DFT results

PBEsol ΔSCF on r²SCAN+rVV10 geometries run on amorphous HfO2 with 6.7 OH groups/nm², surface Hf atom (bonded to 6 O, and to N of the adsorbate; 3.2 Å below the adsorbate-free surface's top heavy atom) beside intact adsorbed HNEtMe, surface concentration Γ = 0.84 nm⁻² (remark: its lab check passed, but had no case like this; one small patch, and a learned potential made the glass; less sure for a transition metal in a compound) finished: core-level Hf 4f7/2 binding-energy shift (relative to the substrate's own line) = 0.19 eV